{"compound": "reaction Rh(CH2CHCHCH2)(Cp)* → Rh(cyclo[CCHCHCHCH])(CH2CHCHCH2)* + H* on Rh(111)", "method": "r2SCAN+rVV10//rev-vdW-DF2", "remark": "this method puts whole depositions too far uphill; the slab's lower magnetic state isn't used", "energy change of the surface reaction, each species adsorbed on its own [eV]": -1.03}
{"compound": "uncovered (111) face of copper", "system": "C atom (bonded to 3 H and Si; one of 3 alike) of intact adsorbed SiMe3(NMe2), surface coverage 1.14 nm⁻²", "method": "r2SCAN ΔSCF on r2SCAN+rVV10 geometries", "remark": "its lab check passed, but had no case like this; the hole is probably overscreened in this small cell", "EB(C 1s) (EF = 0, calibrated to one experimental line) [eV]": 284.15}